When an Al vacancy defect in normal spinel Al2MgO4 (at the chemical potential limit most favorable to the defect) is calculated with r²SCAN with HSE06 band edges, the formation energy with Fermi level in mid gap is 3.07 eV.
When a Li-on-Ca substitution in CuCaP (P6_3/mmc) is calculated with HSE06, the transition level above valence band (0/-1) is 0.01 eV and the transition level below conduction band (0/-1) is 0.40 eV.
We ran r²SCAN on the (100) surface of Pb2MoO5 (C2/m) (ending in O over Mo) and found that its surface energy is 0.38 J/m2.
When the (10-10) surface of BiGaTeO6 (P312) (ending in BiO2 over Te, from the bulk band edges) is calculated with HSE06, the electron affinity is 2.75 eV.